Simulation summary

Within DFT (r2SCAN), a single layer of SnS-type SnS (armchair strain: -2%, zigzag axis: fixed, ions relaxed, initial structure: polar) (remark: not checked against measurements) is found to have a 2D stress in the armchair direction (tensile positive) of -0.29 N/m and a 2D stress in the zigzag direction (tensile positive) of -0.34 N/m.

Within DFT-PBEsol, a monolayer of SnSe isostructural with SnS (armchair strain: +2%, zigzag axis: fixed, ions relaxed, initial structure: polar) (remark: not checked against measurements) is found to have a 2D stress in the armchair direction (tensile positive) of 0.63 N/m and a 2D stress in the zigzag direction (tensile positive) of 0.46 N/m.

Within r²SCAN+rVV10, a monolayer of GeS isostructural with SnS (ε_zigzag = +4%, armchair axis fixed, relaxed from a polar configuration) (remark: not checked against measurements) is found to have a 2D stress in the armchair direction (tensile positive) of 0.69 N/m and a 2D stress in the zigzag direction (tensile positive) of 1.82 N/m.

Within DFT (LDA), a monolayer of GeSe isostructural with SnS (biaxial strain ε = +1%, relaxation started from a polar configuration) (remark: not checked against measurements) is found to have a 2D stress in the armchair direction (tensile positive) of 0.58 N/m and a 2D stress in the zigzag direction (tensile positive) of 0.84 N/m.